the second intermediate in the aqueous cleavage of the Ga-N bond of GaCl2(H2O)-NHGa(OH)2(H2O) (a cluster model of GaN) by HF2⁻, 3 further explicit waters, etchant at 1 mol/L, a path on which the metal first binds the new group; at this point: with the bond whole and a new group other than water on the metal by B3LYP-D4/C-PCM → internuclear distance of the scissile Ga–N bond to the leaving group 2.007 angstrom
reactant complex (RC) of the protolysis TaI₅(g) + PH₃(g) → Ta(PH₂)I₄(g) + HI(g), singlet by ωB97X-D3(BJ) → ΔS with respect to the free reactants at 298 K and 1 bar -152.9 J/(mol K), Hirshfeld charge of the first reactant fragment -0.20 e
fluorinated m-HfO₂(-111) with 18.3 F/nm², reaction Hf(C2H5)4* → Hf vacancy + Hf(C2H5)4(g) at a top Hf atom (originally bonded to 6 F; already out on the surface, 6.3 Å from its lattice site), in a rebuilt form of the surface, 1.31 nm² cell by RPBE//r2SCAN+rVV10 (remark: not checked against measurements; includes a rearrangement of the surface; the surface has many rebuilt forms, and lower ones may exist; the surface is metastable, as it has a lower form) → energy required for desorption of the etch product -0.43 eV
boron nitride (BN) (F-43m), N recoil, bonded to 4 B, 184-atom cell at 0 K, kicked along [-0.2 -1 -0.57], 29° from pointing at a bonded neighbour, on a line that passes 0.8 Å from the B atom 1.4 Å ahead by r2SCAN molecular dynamics (remark: not checked against measurements) → excess energy of the relaxed damaged cell over the undamaged cell following a recoil of 35.7 eV 14.61 eV
titanium (Ti) (P6₃/mmc), free-standing [10-10] nanowire (d = 0.78 nm), 14 atoms per repeat by DFT-r2SCAN (remark: this method missed its lab check on elements' work functions; partly reconstructed from the ideal cut; magnetic here, unlike the bulk, perhaps spuriously) → work function 3.75 eV
ZrSiO4 (I41/amd), Al on Si's site next to P on Si's site, charge +1, spin 1/2, about Cs symmetry, nucleus: Si with 4 O at 1.63 Å, 3.32 Å from the atom with the most spin by r2SCAN on HSE06 geometries (remark: the isotropic part lacks core polarization) → ²⁹Si isotropic hyperfine coupling constant 2.90 MHz, anisotropic HF interaction constant b for ²⁹Si (defined by A∥ = a + 2b) -0.27 MHz
amorphous In-Zn oxide (In:Zn = 5:1), 13 O atoms (those within 4 Å of the defect) at an O vacancy (charge 0; the missing O was bonded to 2 In and 2 Zn; nearest metals In at 1.6 Å, Zn at 1.9 Å, In at 2.2 Å, Zn at 2.7 Å and In at 3.8 Å) by DFT-r2SCAN (remark: not checked against measurements; a learned potential made the glass; it may ionize in a larger cell) → average initial-state O 1s BE shift vs. the same atoms in the defect-free cell 0.15 eV
alpha-quartz silicon(IV) oxide (P3₂21), nearest-neighbor Sn_Si–S_O pair, net spin 1 μB at charge +1 and 0 μB at charge 0 by DFT-r2SCAN → mass-weighted structural difference ΔQ = (Σ mi ΔR_i²)^½ between charge states +1 and 0 4.27 amu^½ Å, peak atomic displacement for the +1/0 charge-state pair 0.30 angstrom
clean (10-10) surface of GaN, C atom (in C8H13Pt; bonded to H and 2 C; one of 2 alike) of reacted Pt(MeCp)Me3 (split into C8H13Pt (on Ga and N) and CH3 (on Ga)), coverage 1.01 per nm² by HSE06 ΔSCF on r2SCAN+rVV10 geometries (remark: not checked against measurements; other products may be lower) → core-level C 1s binding-energy shift (relative to C bonded to H, 2 C and Pt in gaseous Pt(MeCp)Me3, a mean over 4 such atoms) -0.33 eV
amorphous phase of In-Ga-Zn-O with 1:3:2 cation stoichiometry, Ga atom (bonded to 4 O; 3.44 Å from the defect) at an O vacancy (charge +2; the missing O was bonded to 2 Ga and 1 Zn; nearest metals Ga at 2.0 Å, Zn at 2.2 Å, Ga at 2.2 Å, Ga at 2.9 Å and Ga at 2.9 Å) by HSE06 on r2SCAN geometries (remark: such values missed their lab check; a learned potential made the glass) → ⁷¹Ga QCC (C_Q) 14.4 MHz
subsurface interstitial N under the Al-terminated Al3Ti(110) surface, 1.4 N atoms/nm², most stable site up to 2.15 Å deep by r2SCAN+rVV10 on rescaled rev-vdW-DF2 geometries (remark: the same calculation in rev-vdW-DF2 missed its lab check on pure metals) → formation energy of absorbed N from gas-phase NH₃ with 3/2 H₂(g) as by-product (negative means exothermic) -0.41 eV, energy relative to the N adatom 0.02 eV
bare β-Ga2O3(010), surface Ga atom (bonded to 3 O, and to O of the adsorbate; 0.1 Å below the adsorbate-free surface's top heavy atom) beside the adsorbed product of the step H2O → OH* + H* (H2O dissociates at a bond to H), coverage 0.73 per nm² by r2SCAN ΔSCF on r2SCAN+rVV10 geometries (remark: its lab check passed, but had no case like this; the surface is metastable, as it has a lower form; its calibration, in a metal, may not carry over; the product may have lower forms) → Ga 2p3/2 binding energy (referenced to the vacuum level of the adsorbate-free surface, calibrated to one measured line) 1123.87 eV